{"compound": "θ-Al2O3", "space_group": "C2/m", "system": "aluminum–oxygen divacancy (v(Al)–v(O))", "method": "HSE06", "remark": "shallow levels aren't counted", "highest thermodynamically stable charge state [e]": 2, "lowest stable q [e]": -3}